Calculated properties

crystal, method, result
Fm-3m ScAs(100) on P-6m2 MoC(10-10), r2SCAN+rVV10, interface separation energy 1.97 J/m^2; shortest interatomic distance across the interface 2.01 Å; contact potential difference Φ(film) − Φ(substrate) -1.04 eV
double perovskite Ca3WO6(10-1)/tetragonal HgCdTe2(100) [zincblende (110)] interface, r2SCAN+rVV10, interface separation energy 0.56 J/m^2; shortest interatomic distance across the interface 2.17 Å; interface dipole -0.56 eV